Calculated properties

According to r²SCAN+rVV10, Al₆N₃PAs₂ (space group Cm) (-1.5% [001] uniaxial strain) has a calculated band gap of 0.45 eV. At the GW (G0W0 from PBE) level, ordered Sn₀.₇₅Si₀.₂₅C (space group P4̄3m) (ε_biax = +1.6% in the (001) plane) shows a calculated band gap of 2.03 eV. At the DFT-LDA level, TiS₂ (space group P3̄m1) (ε_biax = -1.5% in the (0001) plane) shows a calculated band gap of 0.00 eV. In the lab, unstrained TiS2 (P-3m1) shows a band gap of 0.2 eV (approximate, degenerate semiconductor). According to GGA-PBEsol, Co₂SrO₃ (space group Cmmm) (FM ordering) has a calculated band gap of 0.00 eV.